Computed values

HSE06 on r2SCAN geometries predicts that a Zn atom (bonded to 4 O; 3.83 Å from the defect) at interstitial H (charge +1; as a hydroxyl; nearest metals Zn at 2.3 Å, Ga at 2.5 Å, Zn at 2.6 Å, Ga at 2.7 Å and Zn at 3.4 Å) in amorphous InGaZnO4 (remark: such values missed their lab check; a learned potential made the glass) has a ⁶⁷Zn quadrupolar coupling constant C_Q of 30.3 MHz.